Ag_1 on clean TiC(100)
functional: rev-vdW-DF2
remark: the same calculation in r2SCAN+rVV10 missed its lab check on barriers
hopping diffusion barrier in the easiest direction: 0.211 eV